Simulation summary

When ScMn6Sn3Si3 (P-6m2, #187) ((0001) in-plane biaxial strain of +1.2%) is calculated with PBEsol, the net magnetic moment is 0.9 μB per atom.
We ran LDA on CoAl2O4 (Fd-3m, #227) (uniaxial [110] strain of -3.6%) and found that its net magnetic moment is 0.0 μB per atom.
When V2O2Te (I4_1md, #109) is calculated with r2SCAN, the net magnetic moment is 0.6 μB per atom.
We ran PBE+U on Gd2VB2 (Pnma, #62) and found that its net magnetic moment is 2.7 μB per atom.
We ran PBEsol on MnCoSeTe (P3m1, #156) (uniaxial [0001] strain of +1%) and found that its net magnetic moment is 0.8 μB per atom.
We ran HSE06 on cubic double perovskite Sr2MnMoO6 (Fm-3m) and found that its net magnetic moment is 0.5 μB per atom.
When CdCuO2 (R3m, #160) (uniaxial [0001] strain of +1%) is calculated with optB86b-vdW, the net magnetic moment is 0.0 μB per atom.
We ran PBE on barium monoferrite (BaFe2S4) (I4/m) and found that its net magnetic moment is 0.0 μB per atom.
We ran PBE on FeCd13 (C2/m) and found that its net magnetic moment is 0.1 μB per atom.
When TaRe2SnSe3S5 (P3m1) is calculated with rVV10, the net magnetic moment is 0.0 μB per atom.
Experimentally, Ni (Fm-3m) has a saturation moment per atom of 0.606 μB (extrapolated to 0 K). When Ni (I4/mmm, #139) is calculated with PBEsol+SOC (remark: doubtful), the net magnetic moment is 0.6 μB per atom.
We ran PBE on Os4HgPb (P-6m2) and found that its net magnetic moment is 0.3 μB per atom.
When SmO (Fm-3m, #225) (under 12 GPa) is calculated with LAK, the net magnetic moment is 2.9 μB per atom.
When Zr2Fe3Ge (P63/mmc) is calculated with LAK, the net magnetic moment is 0.8 μB per atom.
We ran LDA on VTaO4 (Cmmm, #65) ((100) in-plane biaxial strain of -0.5%) and found that its net magnetic moment is 0.3 μB per atom.
We ran PBE on FeMn2Pt (Pmmm, #47) (remark: not the ground state; doubtful) and found that its net magnetic moment is 0.5 μB per atom.
When Li4MnCo3O8 (R-3m, #166) ((0001) in-plane biaxial strain of -1%) is calculated with PBE, the net magnetic moment is 0.1 μB per atom.
When Mn2ZnTe3 (P-3m1, #164) (uniaxial [0001] strain of -1.5%) is calculated with PBE, the net magnetic moment is 1.4 μB per atom.
When AuCuMn2As2 (P-4m2, #115) is calculated with PBE, the net magnetic moment is 1.1 μB per atom.
When CoCl2 (C2/m, #12) (same cell size and shape as MnCl2) is calculated with LDA+U, the net magnetic moment is 0.0 μB per atom.
We ran r2SCAN on CrHfN2 (P4/mmm, #123) and found that its net magnetic moment is 0.8 μB per atom.
We ran PBEsol on BaFe2HfO6 (P4/mmm) and found that its net magnetic moment is 0.5 μB per atom.
When Mn4HgO8 (C2/m, #12) is calculated with PBE, the net magnetic moment is 0.0 μB per atom.
We ran PBEsol on Fe2OSe (R-3m, #166) (same cell size and shape as Cd2OSe) and found that its net magnetic moment is 1.9 μB per atom.
We ran PBEsol on rutile VO2 (uniaxial [001] strain of -3.6%) and found that its net magnetic moment is 0.3 μB per atom.
When Fe6CoPt (P4/mmm, #123) (uniaxial [110] strain of -3%) is calculated with PBE, the net magnetic moment is 2.3 μB per atom.
We ran optB86b-vdW on Cs2MoNaF6 (Fm-3m, #225) ((111) in-plane biaxial strain of +1.2%) and found that its net magnetic moment is 0.3 μB per atom.
We ran revTPSS on ordered MnS0.5Te0.5 (R3m, #160) (shear strain of +2.25% between the [0001] and [11-20] directions) and found that its net magnetic moment is 2.5 μB per atom.
When VSnS4 (P3m1) is calculated with r2SCAN, the net magnetic moment is 0.2 μB per atom.
When CaFeCO2 (P4/mmm, #123) (same cell size and shape as SrFeCO2) is calculated with vdW-DF-C09, the net magnetic moment is 0.3 μB per atom.
We ran rVV10 on Co2NiIn (I4/mmm, #139) ((001) in-plane biaxial strain of +2.4%) and found that its net magnetic moment is 0.8 μB per atom.
When Zr2VRu3Si3 (Amm2) is calculated with BLYP, the net magnetic moment is 0.1 μB per atom.